Simulation summary

## FeSeBr<sub>7</sub> in No. 7
r²SCAN+U+rVV10 results
bulk modulus: 11 GPa

## Sc<sub>6</sub>C<sub>2</sub>AsS<sub>3</sub> in No. 12
DFT (r2SCAN) results
bulk modulus: 114 GPa

## Mn<sub>2</sub>Ga<sub>2</sub>Sn in No. 12
DFT (r2SCAN) results
bulk modulus: 63 GPa

## LaFeNi in No. 74
DFT (r2SCAN) results
bulk modulus: 86 GPa

## MgPd<sub>2</sub>Cu in No. 139
DFT (r2SCAN) results
bulk modulus: 136 GPa

## LaYRh<sub>2</sub> in No. 38
DFT (r2SCAN) results
bulk modulus: 91 GPa

## Ba2Sc2Mg15 in R-3m
DFT (r2SCAN) results
bulk modulus: 33 GPa

## ZrNiIr in No. 74
DFT (r2SCAN) results
bulk modulus: 224 GPa

## Ba<sub>2</sub>Zn<sub>2</sub>GeSi in No. 187
DFT (r2SCAN) results
bulk modulus: 47 GPa

## La<sub>2</sub>Au<sub>4</sub>Ga<sub>3</sub>Al in No. 115
DFT (r2SCAN) results
bulk modulus: 103 GPa

## G-phase Sc<sub>6</sub>Co<sub>16</sub>Si<sub>7</sub>
DFT (r2SCAN) results
bulk modulus: 161 GPa

## FeCuZn<sub>2</sub> in No. 123
DFT (r2SCAN) results
bulk modulus: 133 GPa

## Fe<sub>2</sub>V<sub>4</sub>O<sub>13</sub> in No. 14
r²SCAN+U results
bulk modulus: 40 GPa

## Ba<sub>2</sub>Zn<sub>4</sub>GaSi<sub>3</sub> in No. 115
DFT (r2SCAN) results
bulk modulus: 63 GPa

## BaTaSe<sub>3</sub> in No. 194
r²SCAN+rVV10 results
bulk modulus: 53 GPa

## NbMnGaC in No. 164
DFT (r2SCAN) results
bulk modulus: 164 GPa